Calculated properties

According to LAK with a full core hole on r2SCAN geometries, an O atom (neighbours Ga at 1.86 Å (which has 4 O), Ga at 1.90 Å (4 O), Ga at 1.92 Å (4 O); 2.61 Å from the defect) at an O vacancy (charge 0; the missing O was bonded to 2 In and 1 Ga; nearest metals In at 1.6 Å, In at 1.8 Å, Ga at 2.2 Å, Ga at 3.6 Å and Ga at 3.7 Å) in amorphous In-Ga mixed oxide with a molar In-to-Ga ratio of 1:1 (remark: such values missed their lab check; a learned potential made the glass) has an O K-edge absorption onset shift relative to the same atom without the defect of 0.03 eV and an O K-edge absorption centroid shift relative to the same atom without the defect of -0.18 eV.
According to LAK with a full core hole on r2SCAN geometries, an O atom (neighbours Ga at 1.89 Å (which has 4 O), Ga at 2.05 Å (5 O), In at 2.32 Å (5 O), In at 2.35 Å (5 O); 2.8 Å from the defect) at an O vacancy (charge 0; the missing O was bonded to 3 In and 1 Zn; nearest metals Zn at 1.6 Å, In at 1.6 Å, In at 2.3 Å, In at 2.5 Å and Ga at 3.6 Å) in amorphous InGaZnO4 (remark: such values missed their lab check; a learned potential made the glass) has an O K-edge absorption onset shift relative to the same atom without the defect of -0.60 eV and an O K-edge absorption centroid shift relative to the same atom without the defect of -0.09 eV.
At the r2SCAN with half a core hole level, an O atom (neighbours In at 2.09 Å (which has 4 O), In at 2.15 Å (5 O), In at 2.21 Å (5 O), In at 2.44 Å (6 O); 1.77 Å from the defect) at an O vacancy (charge +2; the missing O was bonded to 4 In; nearest metals In at 1.7 Å, In at 2.1 Å, In at 2.3 Å, In at 2.5 Å and Zn at 3.2 Å) in amorphous In-Ga-Zn-O (In:Ga:Zn = 5:1:6) (remark: such values missed their lab check; a learned potential made the glass; includes a lasting rearrangement of the glass) shows an O K-edge absorption onset shift relative to the same atom without the defect of -0.18 eV and an O K-edge absorption centroid shift relative to the same atom without the defect of -0.28 eV.
According to r2SCAN with half a core hole, an O atom (neighbours Ga at 1.82 Å (which has 4 O), Zn at 1.92 Å (4 O), In at 2.15 Å (4 O); 2.68 Å from the defect) at an O vacancy (charge +2; the missing O was bonded to 2 Ga and 1 Zn; nearest metals Zn at 2.6 Å, Ga at 3.0 Å, Zn at 3.1 Å, Ga at 3.1 Å and In at 3.1 Å) in amorphous In-Ga-Zn oxide (In:Ga:Zn = 1:1:4) (remark: such values missed their lab check; a learned potential made the glass; includes a lasting rearrangement of the glass) has an O K-edge absorption onset shift relative to the same atom without the defect of -0.31 eV and an O K-edge absorption centroid shift relative to the same atom without the defect of -0.03 eV.
According to r2SCAN with a full core hole, an O atom (neighbours Ga at 1.85 Å (which has 4 O), Ga at 1.88 Å (4 O), In at 2.12 Å (5 O); 3.12 Å from the defect) at an O vacancy (charge +2; the missing O was bonded to 1 In and 2 Ga; nearest metals Ga at 2.2 Å, In at 2.6 Å, Ga at 3.0 Å, Zn at 3.4 Å and In at 3.5 Å) in amorphous In-Ga-Zn-O (In:Ga:Zn = 1:3:2) (remark: such values missed their lab check; a learned potential made the glass; includes a lasting rearrangement of the glass) has an O K-edge absorption onset shift relative to the same atom without the defect of 0.29 eV and an O K-edge absorption centroid shift relative to the same atom without the defect of 0.10 eV.
At the LAK with a full core hole on r2SCAN geometries level, an O atom (neighbours Ga at 1.82 Å (which has 4 O), In at 2.18 Å (6 O), In at 2.21 Å (6 O); 2.76 Å from the defect) at an O vacancy (charge 0; the missing O was bonded to 2 In and 1 Zn; nearest metals In at 1.4 Å, In at 2.1 Å, Zn at 2.2 Å, In at 3.2 Å and Zn at 3.3 Å) in amorphous In-Ga-Zn-O (In:Ga:Zn = 5:1:3) (remark: such values missed their lab check; a learned potential made the glass) shows an O K-edge absorption onset shift relative to the same atom without the defect of 0.02 eV and an O K-edge absorption centroid shift relative to the same atom without the defect of -0.14 eV.
At the LAK with a full core hole on r2SCAN geometries level, an O atom (neighbours Ga at 1.93 Å (which has 4 O), Ga at 2.02 Å (4 O), Zn at 2.07 Å (5 O), In at 2.30 Å (5 O); 2.9 Å from the defect) at an O vacancy (charge +2; the missing O was bonded to 2 Ga and 1 Zn; nearest metals Zn at 2.2 Å, Ga at 2.3 Å, Ga at 2.6 Å, Zn at 3.3 Å and Zn at 3.5 Å) in amorphous In-Ga-Zn-O (In:Ga:Zn = 1:2:1) (remark: such values missed their lab check; a learned potential made the glass) shows an O K-edge absorption onset shift relative to the same atom without the defect of -0.20 eV and an O K-edge absorption centroid shift relative to the same atom without the defect of 0.03 eV.
At the LAK with a full core hole on r2SCAN geometries level, an O atom (neighbours In at 2.05 Å (which has 5 O), In at 2.09 Å (5 O), In at 2.18 Å (6 O); 2.54 Å from the defect) at an O vacancy (charge 0; the missing O was bonded to 4 In; nearest metals In at 1.9 Å, In at 2.1 Å, In at 2.2 Å, In at 2.4 Å and Zn at 3.5 Å) in amorphous In-Zn mixed oxide with a molar In-to-Zn ratio of 1:1 (remark: such values missed their lab check; a learned potential made the glass; it may ionize in a larger cell) shows an O K-edge absorption onset shift relative to the same atom without the defect of -0.39 eV and an O K-edge absorption centroid shift relative to the same atom without the defect of -0.24 eV.
According to r2SCAN with a full core hole, an O atom (neighbours Ga at 1.88 Å (which has 4 O), Ga at 2.02 Å (5 O), In at 2.15 Å (6 O), In at 2.40 Å (6 O); 2.6 Å from the defect) at an O vacancy (charge +2; the missing O was bonded to 2 Ga and 1 Zn; nearest metals Zn at 2.0 Å, Ga at 2.2 Å, Ga at 2.3 Å, Ga at 2.5 Å and Ga at 3.3 Å) in amorphous In-Ga-Zn-O (In:Ga:Zn = 2:1:1) (remark: such values missed their lab check; a learned potential made the glass) has an O K-edge absorption onset shift relative to the same atom without the defect of -0.27 eV and an O K-edge absorption centroid shift relative to the same atom without the defect of -0.37 eV.
According to r2SCAN with a full core hole, an O atom (neighbours Ga at 1.83 Å (which has 4 O), Ga at 1.93 Å (4 O), Ga at 2.02 Å (5 O); 2.38 Å from the defect) at an O vacancy (charge 0; the missing O was bonded to 4 Ga; nearest metals Ga at 1.4 Å, Ga at 2.0 Å, Ga at 2.1 Å, Ga at 2.2 Å and Ga at 3.4 Å) in non-crystalline Ga2O3 (remark: such values missed their lab check; a learned potential made the glass) has an O K-edge absorption onset shift relative to the same atom without the defect of -0.09 eV and an O K-edge absorption centroid shift relative to the same atom without the defect of -0.22 eV.
At the r2SCAN with a full core hole level, an O atom (neighbours Ga at 1.82 Å (which has 4 O), Zn at 1.85 Å (4 O), In at 2.22 Å (4 O); 3.37 Å from the defect) at an O vacancy (charge 0; the missing O was bonded to 3 In and 1 Ga; nearest metals Ga at 1.5 Å, In at 1.8 Å, In at 2.3 Å, In at 2.8 Å and In at 3.8 Å) in amorphous In-Ga-Zn-O (In:Ga:Zn = 4:1:1) (remark: such values missed their lab check; a learned potential made the glass) shows an O K-edge absorption onset shift relative to the same atom without the defect of -0.23 eV and an O K-edge absorption centroid shift relative to the same atom without the defect of 0.07 eV.
According to r2SCAN with half a core hole, an O atom (neighbours Zn at 1.94 Å (which has 3 O), Zn at 1.96 Å (4 O), Zn at 2.11 Å (4 O), Zn at 2.26 Å (4 O); 2.72 Å from the defect) at an O vacancy (charge 0; the missing O was bonded to 1 In, 1 Ga and 2 Zn; nearest metals Ga at 1.7 Å, Zn at 1.7 Å, In at 1.8 Å, Zn at 2.3 Å and In at 3.4 Å) in amorphous In-Ga-Zn-O (In:Ga:Zn = 1:1:2) (remark: such values missed their lab check; a learned potential made the glass) has an O K-edge absorption onset shift relative to the same atom without the defect of -0.18 eV and an O K-edge absorption centroid shift relative to the same atom without the defect of -0.34 eV.